Calculated properties

1. NaLaMn2O6 (space group P4/mmm, tetragonal), -1.6% uniaxial deformation along [110]: GGA-PBEsol (remark: not the ground state) a 3.724 angstrom, c-axis length 7.629 angstrom, density ρ 5.774 g/cc, average distance from each atom to its closest neighbor 2.012 angstrom, shortest La–X distance (X in the first shell) 2.581 angstrom, maximum first-shell bond length around lanthanum 2.660 angstrom